Simulation summary

Calculations on a vacancy–H defect pair (V_{Al}–H_{i}) in theta-aluminum oxide (charge +1, spin 3/2, on the Al site with 4 O at a mean 1.77 Å, about Cs symmetry, nucleus: Al with 4 O at 1.75 to 1.80 Å, 3.38 Å from the atom with the most spin, mean of 2 alike) with DD-PBE0 on HSE06 geometries yield a quadrupole coupling eQVzz/h of ²⁷Al of -8.67 MHz and a net spin on the atom (in its Voronoi cell) of -0.004 electrons.
Calculations on a Ge–vacancy defect pair (Ge_{Al}–V_{N}) in aluminum nitride (charge -1, spin 1/2, about Cs symmetry, nucleus: Al with 4 N at 1.86 to 1.90 Å, 5.27 Å from the atom with the most spin, mean of 2 alike) with PBEsol on HSE06 geometries (remark: this charge is never the stable one; the sign means little, as η is near 1) yield a quadrupole coupling eQVzz/h of ²⁷Al of 2.19 MHz.
With DD-PBE0 on HSE06 geometries, we obtain for an Al–Lu defect pair (Al_{Hf}–Lu_{Hf}) in monoclinic hafnia (charge -1, spin 1/2, about C1 symmetry, nucleus: Al with 6 O at 1.85 to 2.16 Å, part of the defect, 1.89 Å from the atom with the most spin) (remark: this charge is never the stable one) a quadrupole coupling eQVzz/h of ²⁷Al of -3.30 MHz and a net spin on the atom (in its Voronoi cell) of -0.005 electrons.
With r²SCAN on HSE06 geometries, we obtain for Al on Ga's site next to Zn on Ga's site in beta-Ga2O3 (space group C2/m) (charge 0, spin 1/2, on the Ga site with 4 O at a mean 1.84 Å and the Ga site with 6 O at a mean 2.00 Å, about C1 symmetry, nucleus: Al with 6 O at 1.87 to 1.99 Å, part of the defect, 1.96 Å from the atom with the most spin) a quadrupole coupling eQVzz/h of ²⁷Al of 2.45 MHz and a net spin on the atom (in its Voronoi cell) of -0.006 electrons.